Computed values

## YIrGe (Pnma), (010) slab, 4.3 Å film
r²SCAN results
vacuum work function: 3.16 eV

## In8BiAs9 (P1), close pair
HSE results
remark: doubtful: it includes the strain energy of another functional's geometry
defect pairing energy (negative when pairing is favourable): -0.009 eV

## In2VO5 (Cmcm), (010) slab, 10.7 Å film
HISS results
magnetic moment per atom: 0.12 μB/atom

## CdSnGe2O6 (C2/c)
GGA-PBEsol results
remark: without LO-TO splitting
top zone-centre optical mode: 779 1/cm

## Ti2Pd9Ge (P4/mmm), Zn_{Pd} center (site 3 of 4), 1 in 36
r²SCAN+SOC results
N(E) within ~0.4 eV of E_F: 0.455 states/eV per atom

## Tl2ZrBr6 (R-3), Cd_{Tl} center, 1 in 8
revPBE0 results
calculated widest gap in the density of states around E_F: 2.281 eV
calculated gap between the highest occupied and lowest unoccupied levels: 1.650 eV
total spin moment m_s of the cell: 1 μB
largest local magnetic moment (spin contribution): 0.326 μB

## copper cobalt tin selenide (Cu2CoSnSe4) (I-42m)
PBEsol+DMFT results
largest screened d-shell local moment in the paramagnetic phase: 2.828 μB
largest equal-time local magnetic moment of any d shell: 2.876 μB

## PdCu4Sb (F-43m), neutral V_{Sb} center, 24-atom cell
GGA-PBEsol results
N(E) within ~0.4 eV of E_F: 0.409 states/eV per atom